DFT results

Crystal  System  Method  Remark  Transition-state C–H bond length for the bond being broken [Å]  Magnitude of the imaginary vibrational wavenumber at the saddle point, slab kept rigid [1/cm]  Bader charge on the adsorbate in the transition state (net) [e]  ΔZPE‡ (forward) [eV]
the reaction Cu(iPr-amd)* → Cu(CH3CH(CH2)NC(CH3)NCH(CH3)CH3)* + H* on Al-terminated θ-CuAl2(001) precovered with 5.5 C2H5 per nm²  1.83 nm² cell, iPr-amd: N,N'-diisopropylacetamidinate  rev-vdW-DF2  the surface itself rearranges; the layer rearranges into a higher form than its reference, and a lower one may exist  1.51  1382  -1.94  -0.17